Simulation summary

When the (100) facet of Pd-Ga compound Pd2Ga [Pnma, no. 62] is calculated with r²SCAN, the workfunction is 4.37 eV.
When the (100) surface of Ta2BeB2 [P4/mbm] is calculated with r²SCAN, the workfunction is 4.86 eV.